First-principles data

r²SCAN run on α-Al2O3 [R-3c, #167], substitutional Ca impurity at the Al site next to a substitutional N impurity at the O site (Ca_Al–N_O) finished: lowest energy found at a separation of 3.22 Å relative to the nearest-neighbor pair (charge state -2) = -0.81 eV, lowest energy found at a separation of 3.43 Å relative to the nearest-neighbor pair (charge state -2) = -0.96 eV, lowest energy found at a separation of 3.56 Å relative to the nearest-neighbor pair (charge state -2) = -0.69 eV, lowest energy found at a separation of 3.86 Å relative to the nearest-neighbor pair (charge state -2) = -0.60 eV, lowest energy found at a separation of 4.16 Å relative to the nearest-neighbor pair (charge state -2) = -0.47 eV, lowest energy found at a separation of 4.33 Å relative to the nearest-neighbor pair (charge state -2) = -0.65 eV
HSE run on chalcopyrite In0.5Al0.5As, As on the In site (As_In) finished: (+/2+) double donor level above the valence band = 0.43 eV, (+/2+) double donor level below the conduction band = 1.21 eV, (0/+) donor level above the valence band = 0.83 eV, (0/+) donor level below the conduction band = 0.81 eV
r2SCAN with HSE06 band edges run on tetragonal Al2GeSe [I-42d, #122], substitutional vanadium impurity at the Al site finished: ZPL position for hole capture by a center of charge -1 = 1.56 eV, lattice reorganization energy λ (h⁺ capture, initial q = -1) = 0.34 eV, mean energy of the phonons coupled to hole capture by a centre of charge -1 = 19 meV, lower bound to the Huang-Rhys S factor for hole capture at a centre in charge state -1 = 17.9, classical barrier for nonradiative hole capture in charge state -1 = 1.08 eV, photoluminescence peak energy for radiative recombination of a valence-band hole with the defect in charge state -1 = 1.21 eV
r2SCAN with HSE06 band edges run on monoclinic Zn4Cu2Sr9O14 [C2/m, #12], substitutional Mg impurity at the Cu site (Mg_Cu) (remark: further charges may be stable) finished: (−/+) transition level above the valence band = 3.51 eV, (−/+) transition level below the conduction band = 0.12 eV
HSE run on tetragonal SnTiO4 [I41md, #109], Ti interstitial (Ti_i) finished: (3+/4+) transition level above the valence band = 2.85 eV, (3+/4+) transition level below the conduction band = 0.58 eV
HSE run on rhombohedral ZrMgN2 [R-3m, #166], Mg on the Zr site (Mg_Zr) (remark: further charges may be stable) finished: (−/0) acceptor level above the valence band = 0.00 eV, (−/0) acceptor level below the conduction band = 2.04 eV, (2−/−) double acceptor level above the valence band = 0.02 eV, (2−/−) double acceptor level below the conduction band = 2.02 eV
HSE run on Nb2Pd3Se8 [Pbam], N on Se's site, site 4g at 0.03 0.84 0 finished: (−/+) transition level above the valence band = 0.42 eV, (−/+) transition level below the conduction band = 0.58 eV
r²SCAN run on orthorhombic Au2BaGeS4 (010) surface [C2221, #20], terminated by Ba over 2 S, from the bulk band edges finished: conduction band minimum below the vacuum level = 2.91 eV